Computed values

We ran PET-OMat-S (machine-learned potential) on BaMgAuZn (11-20) (R3m) (9.4 Å thin film) and found that its specific surface energy is 0.51 J m⁻². When Rb2MgZn2Se4 (010) (C2/m) (6.0 Å thin film) is calculated with PET-OMat-S (machine-learned potential), the specific surface energy is 0.40 J m⁻². When PtCu2Al (110) (F-43m) (4.2 Å thin film) is calculated with EAM (force field), the specific surface energy is 1.65 J m⁻². We ran PBEsol on RhPt3 (100) (I4/mmm) (7.8 Å thin film) and found that its specific surface energy is 2.35 J m⁻². When Mg3Sc3CuGe2 (10-10) (P-62m) (18.1 Å thin film) is calculated with vdW-DF-C09 (remark: doubtful: it includes the strain energy of another functional's geometry), the specific surface energy is 1.55 J m⁻². We ran LDA on the (11-20) surface of Co3AgCu3 (R3m) (3.8 Å film) (remark: doubtful: it includes the strain energy of another functional's geometry) and found that its specific surface energy is 2.55 J m⁻². We ran HSE06 on Ti5Si (10-10) (R32) (4.3 Å thin film) (remark: doubtful: it includes the strain energy of another functional's geometry) and found that its specific surface energy is 2.05 J m⁻². When the (110) surface of La2AgCu (P4/mmm) (10.5 Å film) is calculated with PET-OMAD-S (machine-learned potential), the specific surface energy is 0.72 J m⁻².